DFT results

When trigonal Cd3ZnS3Te (P3m1) (-3% isotropic strain within the (0001) plane) is calculated with r2SCAN, the calculated band gap is 0.00 eV.
We ran r2SCAN on Hg3ZnS3Se (P3m1) and found that its density is 6.948 g/cm³, its mean distance to the nearest neighbour is 2.490 Å, its lattice constant a is 4.115 Å, its lattice constant c is 13.72 Å and its mean distance from the Hg site to its 4 nearest neighbours is 2.582 Å.
When orthorhombic MgCd3Se2Te2 (Amm2) is calculated with HLE16, the calculated band gap is 1.87 eV.
When monoclinic TiZrS3Se (Pm) is calculated with HSE06+D3, the highest zone-centre vibration of the computed cell is 361.8 cm⁻¹.
When trigonal Hf2Ru (P-3m1) is calculated with r2SCAN, the energy of formation is -0.34 eV/atom.
We ran N12 on tetragonal LiAlI4 (I-4) (remark: doubtful: it relaxed to a cell whose proportions differ from the given one's by over 8%) and found that its lowest optical phonon at the zone centre (negative if imaginary) is 18.43 cm⁻¹, its mean electronic relative permittivity is 2.937, its long-wavelength refractive index (mean over directions) is 1.714 and its birefringence (extraordinary less ordinary index) is 0.023.
When rhombohedral Co2NiGe2 (R3m) is calculated with MACE-MPA-0 (machine-learned potential) (remark: without LO-TO splitting), the top optical phonon is 254 cm-1.
We ran HSE06 on SrMgAu2In2 (P-3m1) and found that its density of states within about 0.2 eV of the Fermi level is 0.314 states/eV per atom.